First-principles data

| crystal | case | method | remark | result |
|---|---|---|---|---|
| Pt single atom + V_Se(top) in free-standing 1H-WSe2 monolayer | TS for passing through the sheet | r²SCAN+rVV10 | - | height above the mid-plane of the sheet 0.29 Å; QTAIM charge of Pt -0.51 e; Hirshfeld spin moment of Pt 0.00 Bohr magnetons; total magnetization 0 Bohr magnetons; shortest Pt–W distance d_min 2.35 Å; shortest Pt–Se distance d_min 2.42 Å |
| Ta single atom + V_Te(top) in free-standing 1H-MoTe2 monolayer | TS for passing through the sheet | r²SCAN+rVV10 | - | height above the mid-plane of the sheet -1.32 Å; QTAIM charge of Ta 0.95 e; Hirshfeld spin moment of Ta 0.05 Bohr magnetons; total magnetization 1 Bohr magnetons; shortest Ta–Mo distance d_min 2.64 Å; shortest Ta–Te distance d_min 2.65 Å |
| one platinum atom on free-standing monolayer 1H-MoS2 with a vacancy of one molybdenum and three of its sulfur neighbours (cut from the upper face) | at the minimum-energy position | r²SCAN+rVV10 | - | height above the mid-plane of the sheet -0.34 Å; QTAIM charge of Pt -0.21 e; Hirshfeld spin moment of Pt 0.00 Bohr magnetons; total magnetization 0 Bohr magnetons; shortest Pt–S distance d_min 2.30 Å; shortest Pt–Mo distance d_min 2.91 Å |
| Nb single atom + V_S(top) in free-standing 1H-TaS2 monolayer | relaxed adsorption geometry, approach from above | rev-vdW-DF2 | the same calculation in r2SCAN+rVV10 missed its lab check | height above the mid-plane of the sheet 2.04 Å |
| one Ni atom on free-standing monolayer 1H-WS2 with two neighbouring S vacancies in the upper face | where it lands from above | r²SCAN+rVV10 | this method missed its lab check | height above the mid-plane of the sheet 1.69 Å |
| single Ca atom on Se-deficient freestanding monolayer GaSe, one Se atom removed from the top surface | relaxed adsorption geometry, approach from above | r²SCAN+rVV10 | this method missed its lab check | height above the mid-plane of the sheet 3.46 Å |
| one Rh atom on free-standing monolayer 1H-MoSe2 with one Se vacancy in the upper face | where it lands from above | r²SCAN+rVV10 | this method missed its lab check | height above the mid-plane of the sheet 1.78 Å |
| Mo single atom + V_S(top) in free-standing 1H-NbS2 monolayer | TS for passing through the sheet | rev-vdW-DF2 | - | height above the mid-plane of the sheet 0.37 Å; QTAIM charge of Mo 0.61 e; Hirshfeld spin moment of Mo 0.00 Bohr magnetons; total magnetization 0 Bohr magnetons; shortest Mo–S distance d_min 2.39 Å; shortest Mo–Nb distance d_min 2.60 Å |
| one Na atom on free-standing monolayer 1H-MoTe2 with one Te vacancy in the upper face | where it lands from below | r²SCAN+rVV10 | this method missed its lab check | height above the mid-plane of the sheet -2.62 Å |
| Mg adatom on free-standing h-BN monolayer with one 90°-rotated bond (Stone-Wales defect) | relaxed adsorption geometry, approach from above | r²SCAN+rVV10 | this method missed its lab check; the atom heals the defect | height above the mid-plane of the sheet 3.48 Å |
| one cobalt atom on an unsupported 1T-phase SnS2 monolayer with one sulfur vacancy on the upper side | at the minimum-energy position | r²SCAN+rVV10 | - | height above the mid-plane of the sheet -0.81 Å; QTAIM charge of Co 0.28 e; Hirshfeld spin moment of Co 0.88 Bohr magnetons; total magnetization 1 Bohr magnetons; shortest Co–S distance d_min 2.27 Å; shortest Co–Sn distance d_min 2.41 Å |
| one Pd atom on free-standing monolayer 1T-ZrS2 with one S vacancy in the upper face | where it lands from above | r²SCAN+rVV10 | this method missed its lab check | height above the mid-plane of the sheet 1.56 Å |
| one Rh atom on free-standing monolayer 1H-MoTe2 with O in place of one Te of the upper face | where it lands from above | r²SCAN+rVV10 | this method missed its lab check | height above the mid-plane of the sheet 2.02 Å |
| K/h-BN free-standing monolayer with a pentagon-heptagon grain boundary, tilt angle 21.8°, homoelemental N-N bonds (one K atom) | relaxed adsorption geometry, approach from above | r²SCAN+rVV10 | this method missed its lab check | height above the mid-plane of the sheet 3.07 Å |
| one Ti atom on substrate-free monolayer 1H-MoSe2 with an isolated O_Se point defect in the top Se sublayer | at the minimum-energy position | r²SCAN+rVV10 | - | height above the mid-plane of the sheet 2.04 Å; QTAIM charge of Ti 1.42 e; Hirshfeld spin moment of Ti 0.90 Bohr magnetons; total magnetization 2 Bohr magnetons; shortest Ti–O distance d_min 1.78 Å; shortest Ti–Mo distance d_min 2.53 Å |
| one Zn atom on substrate-free monolayer 1H-TaS2 with an isolated O_S point defect in the top S sublayer | relaxed adsorption configuration, approached from below | rev-vdW-DF2 | the same calculation in r2SCAN+rVV10 missed its lab check | height above the mid-plane of the sheet -2.81 Å |
| one gold atom on free-standing monolayer 1H-MoS2 with a vacancy of one molybdenum and three of its sulfur neighbours (cut from the upper face) | at the minimum-energy position | r²SCAN+rVV10 | - | height above the mid-plane of the sheet -0.25 Å; QTAIM charge of Au -0.10 e; Hirshfeld spin moment of Au 0.01 Bohr magnetons; total magnetization 1 Bohr magnetons; shortest Au–S distance d_min 2.33 Å; shortest Au–Mo distance d_min 2.88 Å |
| one gallium atom on free-standing monolayer 1H-MoS2 with a vacancy of one molybdenum and three of its sulfur neighbours (cut from the upper face) | relaxed adsorption geometry, approach from above | r²SCAN+rVV10 | this method missed its lab check | height above the mid-plane of the sheet 2.62 Å |
| K single atom + V_S(top) in free-standing 1H-NbS2 monolayer | relaxed adsorption configuration, approached from below | rev-vdW-DF2 | the same calculation in r2SCAN+rVV10 missed its lab check | height above the mid-plane of the sheet -3.77 Å |
| Na single atom + V_Se(top) in free-standing 1H-MoSe2 monolayer | TS for passing through the sheet | r²SCAN+rVV10 | - | height above the mid-plane of the sheet -1.08 Å; QTAIM charge of Na 0.77 e; Hirshfeld spin moment of Na 0.01 Bohr magnetons; total magnetization 1 Bohr magnetons; shortest Na–Se distance d_min 2.43 Å; shortest Na–Mo distance d_min 2.62 Å |
| one Hf atom on free-standing monolayer InSe with one Se vacancy in the upper face | at its deepest site | r²SCAN+rVV10 | the atom pulls one of the sheet's from its place; a lower state that displaces an atom of the sheet isn't counted | height above the mid-plane of the sheet -0.03 Å; QTAIM charge of Hf 1.28 e; Hirshfeld spin moment of Hf 0.00 Bohr magnetons; total magnetization 0 Bohr magnetons; shortest Hf–In distance d_min 2.81 Å; shortest Hf–Se distance d_min 2.83 Å |
| Na single atom + V_Se(top) in free-standing 1H-WSe2 monolayer | relaxed adsorption configuration, approached from below | r²SCAN+rVV10 | this method missed its lab check | height above the mid-plane of the sheet -3.77 Å |
| one iron atom on an unsupported 1T-phase PtSe2 monolayer with one selenium vacancy on the upper side | relaxed adsorption configuration, approached from below | r²SCAN+rVV10 | this method missed its lab check | height above the mid-plane of the sheet -1.32 Å |
| one Ti atom on free-standing monolayer 1T-HfS2 with one S vacancy in the upper face | where it lands from above | r²SCAN+rVV10 | this method missed its lab check | height above the mid-plane of the sheet 2.19 Å |